DFT results

| Compound | Symmetry | Method | Remark | ΔE_mix vs. Fm-3m Au and Fm-3m Co [meV per atom] |
|---|---|---|---|---|
| Co3Au | Pm-3m, #221 | GGA-PBE | doubtful: it includes the strain energy of another functional's geometry | 169.1 |